Within PBE+D3(BJ), hexagonal tungsten disulfide [P6_3/mmc] ((0001) in-plane biaxial strain of +1%) is found to have an εzz (z normal to the (0001) plane) of -0.311 %.